Crystal, Space group, Case, Method, Remark, Isotropic component of the aluminum-27 hyperfine interaction [MHz], ²⁷Al anisotropic hyperfine constant b (A∥ = a + 2b) [MHz]
α-alumina, -, "phosphorus replacing aluminum, charge -3, spin 1/2, about C1 symmetry, nucleus: Al with 3 O at 1.79 Å, 2.31 Å from the atom with the most spin", PBEsol on HSE06 geometries, this charge is never the stable one; the isotropic part lacks core polarization, -23.0, -0.09
wurtzite AlN, P63mc, "vacancy of N, charge +2, spin 1/2, about C3v symmetry, nucleus: Al with 4 N at 1.86 to 1.93 Å, 5.1 Å from the atom with the most spin, mean of 3 alike", r2SCAN on HSE06 geometries, the isotropic part lacks core polarization, 3.31, 0.49
4H-silicon carbide, -, "carbon self-interstitial complexed with aluminum replacing silicon, 4H polytype, charge 0, spin 1/2, on the quasi-cubic site of Si, about Cs symmetry, nucleus: Al with 5 C at 1.94 to 2.17 Å, part of the defect, 2.17 Å from the atom with the most spin", hybrid DFT (HSE06), the isotropic part lacks core polarization, -6.20, -0.31